Computed values

Within r2SCAN meta-GGA, hexagonal Dy3Rh2In3 in P-62m, hexagonal is found to have a formation energy per atom of -0.79 eV per atom. A (10-11)-oriented surface of rhombohedral Ca3Pd2 in R-3, rhombohedral was studied in r2SCAN+rVV10, where its electron work function equals 2.98 eV.